{"formula": "cubic PbZrO3", "sg": "Pm-3m", "xc": "PBE", "theoretical bandgap energy [eV]": 2.20}
{"formula": "SnZnO2", "sg": "C2/m", "xc": "PBEsol", "theoretical bandgap energy [eV]": 0.00}
{"formula": "MgNiO₂", "sg": "R3̄m", "xc": "LDA", "maximum local spin moment [Bohr magnetons]": 1.529}
{"formula": "RuPdNi₂Ge₄", "sg": "Pm", "xc": "MACE-MPA-0 (machine-learned potential)", "Voigt–Reuss–Hill shear modulus [GPa]": 48.47, "Young's modulus (Voigt–Reuss–Hill average) [GPa]": 129.1}
{"formula": "HfTaAlC", "sg": "P3̄m1", "xc": "PET-OMat-S (machine-learned potential)", "formation energy [eV per atom]": -0.63}
{"formula": "As", "case": "freestanding sheet, under an in-plane biaxial strain of +1%", "xc": "LDA", "mean distance to the closest neighbouring atom [Å]": 2.445, "z_max − z_min of the atomic positions [Å]": 2.395, "smallest first-neighbour distance of arsenic [Å]": 2.445, "largest As–ligand distance in the first coordination shell [Å]": 2.506}
{"formula": "Ba₃Zr₂O₇", "sg": "I4/mmm", "xc": "HSE06", "theoretical minimum direct band gap [eV]": 4.809}
{"formula": "CoNi2Si6", "sg": "Immm", "xc": "LDA (VWN)", "theoretical bandgap energy [eV]": 0.00}
{"formula": "WO₂", "sg": "P2₁/c", "xc": "LDA", "DOS within ~0.4 eV of EF [states/eV per atom]": 0.212}
{"formula": "InGaSe3", "sg": "R32", "xc": "MACE-MPA-0 (machine-learned potential)", "stiffness matrix element C44 [GPa]": 4.20, "Poisson's ratio (Hill)": 0.445, "longitudinal wave velocity of the polycrystalline aggregate [km/s]": 3.423, "speed of sound (shear waves, polycrystal) [km/s]": 1.075, "Debye temperature from elastic constants [K]": 125.8}
{"formula": "rutile TiO₂", "sg": "P4₂/mnm", "case": "+1.2% biaxial strain parallel to (001)", "measured": "unstrained TiO2 (rutile, P42/mnm): highest zone-centre phonon 826 cm⁻¹ (single crystal, B2g mode)", "xc": "PBEsol", "remark": "without LO-TO splitting", "highest optical phonon frequency at Γ [cm-1]": 772}
{"formula": "KAlTe₂", "sg": "I4/mcm", "case": "+1% biaxial strain parallel to (001)", "xc": "MACE-MPA-0 (machine-learned potential)", "average volume per atom [Å³/atom]": 34.4}
{"formula": "ordered Zr₀.₄Ti₀.₆N", "sg": "R3̄m", "case": "pressure: 1.5 GPa", "xc": "PBEsol", "theoretical bandgap energy [eV]": 0.00}
{"formula": "Pd₃Fe", "sg": "Pm3̄m", "case": "cell parameters taken from Co₃Fe", "xc": "PBEsol", "mean distance to the closest neighbouring atom [Å]": 2.466, "average nearest-neighbor distance at the 12-coordinate Pd site [Å]": 2.466}
{"formula": "Ag₂PtGa", "sg": "F4̄3m", "xc": "r2SCAN", "DOS within ~0.2 eV of EF [states/eV per atom]": 0.312, "mean Fermi velocity ⟨vF⟩ [10⁵ m/s]": 11.05}
{"formula": "delta-AuSn", "sg": "P6₃/mmc", "case": "under uniaxial strain of +2% in the [112̄0] direction", "xc": "LAK", "remark": "doubtful", "strain energy Es [meV atom⁻¹]": 0.939}